Calculated properties

We ran HSEsol on SnIn15CdAg15Se16S16 (C2) (treated as non-magnetic) and found that its average volume per atom is 25.6 Å^3/atom.
When Sn15CrO32 (Fmmm) is calculated with B3LYP, the average volume per atom is 12.2 Å^3/atom.
When chalcopyrite-type SnZnSb2 is calculated with r2SCAN+rVV10, the average volume per atom is 31.1 Å^3/atom.
We ran r2SCAN0 on Ba7Sr8CuO16 (C2/m) and found that its average volume per atom is 18.3 Å^3/atom.